Computed values

WNb3CN3 (space group P3m1), (11-20) surface plane, 4.4 Å slab
functional: r²SCAN+D3(BJ)-ATM
work function: 4.0 eV

Zr$_{4}$CO (space group P2/m, #10)
functional: HSE
volume: 17 Å³/atom